[r2SCAN] Au2SnP2 in Cmcm, no. 63: unscreened Drude plasma energy = 5.15 eV, lowest of the three principal unscreened plasma energies = 4.97 eV, ħω of the lowest plasmon = 14.43 eV, αs (opaque sample) = 41 %, light transmittance τv of a 10 nm layer = 29 %, spectral width of the indefinite-permittivity range = 0.00 eV
[r2SCAN] YNiBi2 in P4/nmm, no. 129: unscreened Drude plasma energy = 4.44 eV, lowest of the three principal unscreened plasma energies = 2.77 eV, ħω of the lowest plasmon = 14.77 eV, αs (opaque sample) = 39 %, light transmittance τv of a 10 nm layer = 28 %, spectral width of the indefinite-permittivity range = 0.00 eV
[r2SCAN] Sc5Pt4Sn in P4/mmm: unscreened Drude plasma energy = 5.08 eV, lowest of the three principal unscreened plasma energies = 2.54 eV, ħω of the lowest plasmon = 12.32 eV, Q_LSP (−ε′/ε″) at 633 nm = 0.59, αs (opaque sample) = 39 %, light transmittance τv of a 10 nm layer = 42 %
[r2SCAN] BaCu2GaGe in P4/nmm, no. 129: unscreened Drude plasma energy = 4.50 eV, lowest of the three principal unscreened plasma energies = 3.34 eV, ħω of the lowest plasmon = 12.22 eV, Q_LSP (−ε′/ε″) at 633 nm = 0.70, αs (opaque sample) = 38 %, light transmittance τv of a 10 nm layer = 43 %
[r2SCAN] MgNi3Al2 in P4/mmm, no. 123: unscreened Drude plasma energy = 6.05 eV, lowest of the three principal unscreened plasma energies = 5.39 eV, ħω of the lowest plasmon = 16.87 eV, Q_LSP (−ε′/ε″) at 633 nm = 0.30, αs (opaque sample) = 37 %, light transmittance τv of a 10 nm layer = 39 %
[r2SCAN] SrPd2SnSb in P4/nmm, no. 129: unscreened Drude plasma energy = 5.08 eV, lowest of the three principal unscreened plasma energies = 4.58 eV, ħω of the lowest plasmon = 12.58 eV, Q_LSP (−ε′/ε″) at 633 nm = 0.99, αs (opaque sample) = 37 %, light transmittance τv of a 10 nm layer = 52 %
[r2SCAN] Ca3Mg7Ga4 in C2/m, no. 12: unscreened Drude plasma energy = 3.63 eV, lowest of the three principal unscreened plasma energies = 3.10 eV, ħω of the lowest plasmon = 11.83 eV, Q_LSP (−ε′/ε″) at 633 nm = 0.44, αs (opaque sample) = 34 %, light transmittance τv of a 10 nm layer = 23 %
[r2SCAN] Au2AlSn in R-3m, no. 166: unscreened Drude plasma energy = 7.53 eV, ħω of the lowest plasmon = 11.98 eV, Q_LSP (−ε′/ε″) at 633 nm = 0.89, αs (opaque sample) = 23 %, light transmittance τv of a 10 nm layer = 17 %, spectral width of the indefinite-permittivity range = 0.00 eV
[r2SCAN] CaYRhPd in P4mm, no. 99: unscreened Drude plasma energy = 3.22 eV, lowest of the three principal unscreened plasma energies = 2.69 eV, ħω of the lowest plasmon = 10.81 eV, Q_LSP (−ε′/ε″) at 633 nm = 0.85, αs (opaque sample) = 35 %, light transmittance τv of a 10 nm layer = 42 %
[r2SCAN] Y2Pt3GaGe4 in P-4m2, no. 115: unscreened Drude plasma energy = 4.13 eV, lowest of the three principal unscreened plasma energies = 2.25 eV, ħω of the lowest plasmon = 16.07 eV, αs (opaque sample) = 45 %, light transmittance τv of a 10 nm layer = 25 %, spectral width of the indefinite-permittivity range = 0.00 eV
[r2SCAN] La2AuAl in P21/m: unscreened Drude plasma energy = 2.42 eV, lowest of the three principal unscreened plasma energies = 2.13 eV, ħω of the lowest plasmon = 11.26 eV, Q_LSP (−ε′/ε″) at 633 nm = 0.28, αs (opaque sample) = 42 %, light transmittance τv of a 10 nm layer = 27 %
[r2SCAN+rVV10] Ba2CaLaS4 in P2/m: unscreened Drude plasma energy = 3.18 eV, lowest of the three principal unscreened plasma energies = 3.01 eV, ħω of the lowest plasmon = 1.42 eV, transparency window width above the plasmon energy = 2.07 eV, αs (opaque sample) = 70 %, light transmittance τv of a 10 nm layer = 93 %
[r2SCAN] Ca2CuAg in P4/mmm, no. 123: unscreened Drude plasma energy = 6.24 eV, lowest of the three principal unscreened plasma energies = 6.16 eV, ħω of the lowest plasmon = 10.46 eV, Q_LSP (−ε′/ε″) at 633 nm = 0.88, αs (opaque sample) = 31 %, light transmittance τv of a 10 nm layer = 50 %
[r2SCAN] Ba4Cu3Al in Pmm2: unscreened Drude plasma energy = 2.41 eV, lowest of the three principal unscreened plasma energies = 1.80 eV, ħω of the lowest plasmon = 8.05 eV, Q_LSP (−ε′/ε″) at 633 nm = 0.11, αs (opaque sample) = 46 %, light transmittance τv of a 10 nm layer = 35 %
[r2SCAN] Hf5O2N5 in Cm: unscreened Drude plasma energy = 2.87 eV, lowest of the three principal unscreened plasma energies = 1.58 eV, ħω of the lowest plasmon = 1.48 eV, transparency window width above the plasmon energy = 0.50 eV, αs (opaque sample) = 71 %, light transmittance τv of a 10 nm layer = 75 %
[r2SCAN] Ga2AlSn in R-3m, no. 166: unscreened Drude plasma energy = 9.61 eV, lowest of the three principal unscreened plasma energies = 8.36 eV, ħω of the lowest plasmon = 14.03 eV, Q_LSP (−ε′/ε″) at 633 nm = 1.6, αs (opaque sample) = 14 %, light transmittance τv of a 10 nm layer = 11 %